Calculated properties

When orthorhombic chromium(II) orthosilicate (Cr₂SiO₄) in Fddd, No. 70 (double counting: following, kelvin: 600) is calculated with PBEsol+DMFT at 600 K, paramagnetic, the gap of the paramagnet by DMFT is 2.5 eV, the paramagnet's largest lasting local moment along one axis by DMFT is 3.9 μB and the largest instantaneous local moment along one axis by DMFT is 3.93 μB.

When orthorhombic vanadium oxydibromide (VOBr₂) in Imm2, No. 44 (double counting: following, kelvin: 600) is calculated with PBEsol+DMFT at 600 K, paramagnetic, the gap of the paramagnet by DMFT is 0.6 eV, the paramagnet's largest lasting local moment along one axis by DMFT is 1.1 μB and the largest instantaneous local moment along one axis by DMFT is 1.70 μB.

We ran PBEsol+DMFT at 600 K, paramagnetic on post-perovskite Mn2O3 in Cmcm (double counting: following, kelvin: 600) and found that its gap of the paramagnet by DMFT is 2.5 eV, its paramagnet's largest lasting local moment along one axis by DMFT is 4.8 μB and its largest instantaneous local moment along one axis by DMFT is 4.82 μB. Experimentally, Mn2O3 (ζ, perovskite, P-1) has a band gap of 0.45 eV (direct).

We ran PBEsol+DMFT at 600 K, paramagnetic on orthorhombic BaCoF₄ in Cmc2₁, No. 36 (double counting: following, kelvin: 600) and found that its gap of the paramagnet by DMFT is 5.9 eV, its paramagnet's largest lasting local moment along one axis by DMFT is 2.9 μB and its largest instantaneous local moment along one axis by DMFT is 2.94 μB.

We ran PBEsol+DMFT at 600 K, paramagnetic on tetragonal Ac₂NiTcO₆ in P4/mbm, No. 127 (double counting: following, kelvin: 600) and found that its gap of the paramagnet by DMFT is 1.1 eV, its paramagnet's largest lasting local moment along one axis by DMFT is 2.6 μB and its largest instantaneous local moment along one axis by DMFT is 2.84 μB.

We ran PBEsol+DMFT at 600 K, paramagnetic on CsCoTaTe4 in I-4 (double counting: following, kelvin: 600) and found that its gap of the paramagnet by DMFT is 1.3 eV, its paramagnet's largest lasting local moment along one axis by DMFT is 2.8 μB and its largest instantaneous local moment along one axis by DMFT is 2.87 μB.

We ran PBEsol+DMFT at 600 K, paramagnetic on FeScO2 in R-3m (double counting: following, kelvin: 600) and found that its gap of the paramagnet by DMFT is 1.1 eV, its paramagnet's largest lasting local moment along one axis by DMFT is 3.1 μB and its largest instantaneous local moment along one axis by DMFT is 3.13 μB.

We ran PBEsol+DMFT at 600 K, paramagnetic on K2MnCl5 in P4/mmm (double counting: following, kelvin: 600) and found that its gap of the paramagnet by DMFT is 0.0 eV, its paramagnet's largest lasting local moment along one axis by DMFT is 4.1 μB and its largest instantaneous local moment along one axis by DMFT is 4.15 μB.